r2SCAN+rVV10 on rescaled rev-vdW-DF2 geometries gives subsurface F interstitial in Rh(110) (F coverage of 1.6 atoms/nm², most favorable site at most 2.15 Å beneath the surface) (remark: the same calculation in rev-vdW-DF2 missed its lab check on pure metals; a host atom moved far off its site) an absorption energy E$_{abs}$ of F referenced to HF(g) − 1/2 H$_2$(g) (negative when exothermic) of 3.86 eV and an energy relative to the adsorbed state F* of 4.23 eV.